Calculated properties

We ran G0W0@ωB97X-D3(BJ)//ωB97X-D3(BJ) on gaseous TeF5 (name: tellurium pentafluoride) (remark: not checked against measurements) and found that its IE of occupied level 1, numbered from the top with degenerate levels merged is 12.1 eV, its IE of occupied level 2, numbered from the top with degenerate levels merged is 15.6 eV, its IE of occupied level 3, numbered from the top with degenerate levels merged is 16.0 eV, its IE of occupied level 4, numbered from the top with degenerate levels merged is 16.3 eV, its IE of occupied level 5, numbered from the top with degenerate levels merged is 16.7 eV and its IE of occupied level 6, numbered from the top with degenerate levels merged is 17.2 eV.

When gaseous MoCp2Br (name: bromobis(cyclopentadienyl)molybdenum) is calculated with G0W0@ωB97X-D3(BJ)//ωB97X-D3(BJ) (remark: not checked against measurements), the IE of occupied level 1, numbered from the top with degenerate levels merged is 6.4 eV, the IE of occupied level 2, numbered from the top with degenerate levels merged is 6.7 eV, the IE of occupied level 3, numbered from the top with degenerate levels merged is 8.4 eV, the IE of occupied level 4, numbered from the top with degenerate levels merged is 9.1 eV, the IE of occupied level 5, numbered from the top with degenerate levels merged is 9.5 eV and the IE of occupied level 6, numbered from the top with degenerate levels merged is 9.5 eV.

We ran G0W0@ωB97X-D3(BJ)//ωB97X-D3(BJ) on gaseous TiCl3(OiPr) (name: trichloro(isopropoxo)titanium) (remark: not checked against measurements) and found that its IE of occupied level 1, numbered from the top with degenerate levels merged is 11.3 eV, its IE of occupied level 2, numbered from the top with degenerate levels merged is 11.3 eV, its IE of occupied level 3, numbered from the top with degenerate levels merged is 12.2 eV, its IE of occupied level 4, numbered from the top with degenerate levels merged is 12.3 eV, its IE of occupied level 5, numbered from the top with degenerate levels merged is 12.6 eV and its IE of occupied level 6, numbered from the top with degenerate levels merged is 12.6 eV.

When gaseous ZnHMe (name: hydrido(methyl)zinc) is calculated with G0W0@ωB97X-D3(BJ)//ωB97X-D3(BJ), the IE of occupied level 1, numbered from the top with degenerate levels merged is 10.1 eV.